{"formula": "monoclinic TlH2PO4", "sg": "P2_1/c, monoclinic", "case": "(100) slab, terminated by a half layer of H, with O beneath, from the bulk band edges", "xc": "hybrid DFT (HSE06)", "electron affinity χ [eV]": 1.63}